Simulation summary

Nitrogen at the carbon position ($\mathrm{N_{C}}$) in ZrHf$_4$C$_4$ (space group I4/m, #87) (1 in 16) was studied in GGA-PBEsol, where its electronic DOS in a window of about ±0.4 eV centered on the Fermi energy equals 0.290 states/eV per atom.
A slab cut parallel to the (11$\bar{2}$0) plane of Cu$_2$RhBa (about 8 Å thick (on the ordered crystal's own axes), with Pd for the outermost Cu) was studied in GGA-PBEsol, where its electronic DOS in a window of about ±0.2 eV centered on the Fermi energy equals 0.807 states/eV per atom.
Within rev-vdW-DF2, a sheet of TeS2 (space group C2) (1 layer) (remark: doubtful: it relaxed to a cell whose proportions differ from the given one's by over 8%) is found to have a harmonic average of the effective mass of holes over crystal directions of 0.919 m_e.
Indium at the germanium position ($\mathrm{In_{Ge}}$) in α-GeTe (space group R3m, #160) (1 in 27) was studied in r²SCAN, where its unit cell dimension a equals 4.186 Å and its change in cell volume per atom equals 0.232 %.
Within OFR2, CaSrAs$_2$P$_4$ (space group P1, #1) is found to have a harmonic average of the effective mass of holes over crystal directions of 0.444 m_e and a formation energy referenced to the P$\bar{1}$ phases of CaAsP$_2$ and SrAsP$_2$ of 6.719 meV per atom.
NiCo$_2$PdGe$_2$ (space group P3m1, #156) was studied in GGA-PBEsol, where its polycrystalline transverse sound velocity equals 2.528 km/s and its elastic-constant Debye temperature T$_D$ equals 369.8 K.
Within BEEF-vdW, Ca$_6$SiGeO$_2$ (space group Fm$\bar{3}$m, #225) (remark: doubtful: the cell and its end members may not have kept one structure) is found to have a formation energy referenced to the Pm$\bar{3}$m phases of Ca$_3$GeO and Ca$_3$SiO of 0.275 meV per atom.
Se substituting for Cl in La3Ga4Cl (space group I4/mcm) (1 in 4) was studied in optPBE-vdW (remark: doubtful: it includes the strain energy of another functional's geometry), where its substitution energy E$_{sub}$ equals 0.00 eV.